Cu (copper) / PBEsol / Poisson's ratio (Hill): 0.341 / longitudinal wave velocity of the polycrystalline aggregate: 5.128 km/s / polycrystalline transverse sound velocity: 2.522 km/s / θ_D from elastic constants: 375.1 K [experiment: Poisson's ratio 0.343 (A1 (fcc)), longitudinal speed of sound 4700 m/s (typical value), transverse speed of sound 2325 m/s, or 2.325 km/s (fcc), Debye temperature 342 K (fcc, 0 K, calorimetric)]
CoNiSi4 (space group P4/mmm), neutral vacancy on the silicon sublattice, 24-atom cell / optB86b-vdW / density of states within about 0.4 eV of the Fermi energy: 0.310 states/eV per atom
SnBi2Te4, I substituting for Te (6-fold site) in a sheet, 6.25% I / PBEsol / z_max − z_min of the atomic positions: 11.20 Å / doped-site bond distance d_avg, averaged over the 6 nearest neighbours: 3.300 Å / ΔA_atom/A_atom: 1.691 %
Ta2TiC3 (space group Immm) / PBEsol / density of states within about 0.4 eV of the Fermi energy: 0.300 states/eV per atom / intraband plasma frequency ω_p (isotropic average): 6.659 eV / orientation-averaged ρλ product: 8.696 10⁻¹⁶ Ω m² / formation energy referenced to the Fm-3m phases of TaC and TiC: -56.12 meV per atom
GeSi2 (space group P3m1), (11-20) slab, 7.8 Å film, hydrogen-capped / r²SCAN / slab thickness between the outermost non-H nuclei: 5.842 Å / d_min (non-H atoms only): 2.340 Å
Ru3RhCo2Al6 (space group P2/m), (100) slab, 18.6 Å film / PBEsol / E_vac − E_F: 4.8 eV
minrecordite CaZnC2O6, gallium on the carbon site, 1 in 8 / r²SCAN / substitutional energy: 2.9 eV
B3 zinc(II) oxide, copper on the zinc site, 1 in 16 / PBEsol / a-axis length: 4.547 Å / doped-site bond distance d_avg, averaged over the 4 nearest neighbours: 1.980 Å / change in average atomic volume: -0.222 %